First-principles data

DFT (r2SCAN) predicts that SrAgP (space group P-6m2) has an interband ε2 (0.5 eV) of 0.02, an interband ε2 (0.75 eV) of 0.08, an interband ε2 (1 eV) of 1.9, an interband ε2 (1.25 eV) of 2.8, an interband ε2 (1.5 eV) of 2.9 and an interband ε2 (2 eV) of 4.0.

DFT (r2SCAN) predicts that BaZn2AlSn (space group I4mm) has an interband ε2 (0.5 eV) of 35, an interband ε2 (0.75 eV) of 35, an interband ε2 (1 eV) of 18, an interband ε2 (1.25 eV) of 15, an interband ε2 (1.5 eV) of 18 and an interband ε2 (2 eV) of 22.

r²SCAN+rVV10 gives BaLaTe2 (space group P6_3/mmc) an interband ε2 (0.5 eV) of 15, an interband ε2 (0.75 eV) of 4.2, an interband ε2 (1 eV) of 3.6, an interband ε2 (1.25 eV) of 2.8, an interband ε2 (1.5 eV) of 2.6 and an interband ε2 (2 eV) of 1.6.

DFT (r2SCAN) gives Zr2IrCu (space group Fm-3m) an interband ε2 (0.5 eV) of 87, an interband ε2 (0.75 eV) of 57, an interband ε2 (1 eV) of 35, an interband ε2 (1.25 eV) of 29, an interband ε2 (1.5 eV) of 22 and an interband ε2 (2 eV) of 8.8.

DFT (r2SCAN) gives GdAg6O8Cl (space group Fm-3m) an interband ε2 (0.5 eV) of 5.2, an interband ε2 (0.75 eV) of 6.4, an interband ε2 (1 eV) of 4.3, an interband ε2 (1.25 eV) of 2.6, an interband ε2 (1.5 eV) of 4.0 and an interband ε2 (2 eV) of 2.5.

DFT (r2SCAN) predicts that Sc3Cu4Zn2 (space group C2/m) has an interband ε2 (3 eV) of 9.4 and an interband ε2 (5 eV) of 8.2.

r²SCAN+rVV10 predicts that Ge4P3 (space group R-3m) has an interband ε2 (3 eV) of 19 and an interband ε2 (5 eV) of 5.2.

DFT (r2SCAN) predicts that TaNbMo3 (space group C2/m) has an interband ε2 (3 eV) of 20 and an interband ε2 (5 eV) of 21.

DFT (r2SCAN) predicts that PaPtCu (space group P6_3/mmc) has an interband ε2 (0.5 eV) of 29, an interband ε2 (0.75 eV) of 34, an interband ε2 (1 eV) of 39, an interband ε2 (1.25 eV) of 38, an interband ε2 (1.5 eV) of 28 and an interband ε2 (2 eV) of 19.

r²SCAN+rVV10 predicts that AgSb6Te10 (space group R-3m) has an interband ε2 (0.5 eV) of 35, an interband ε2 (0.75 eV) of 17, an interband ε2 (1 eV) of 17, an interband ε2 (1.25 eV) of 28, an interband ε2 (1.5 eV) of 46 and an interband ε2 (2 eV) of 48.

DFT (r2SCAN) predicts that Sc2PdIn8 (space group P4/mmm) has an interband ε2 (3 eV) of 16 and an interband ε2 (5 eV) of 5.6.

DFT (r2SCAN) predicts that BaAl3Ge2 (space group C2/m) has an interband ε2 (3 eV) of 25 and an interband ε2 (5 eV) of 6.7.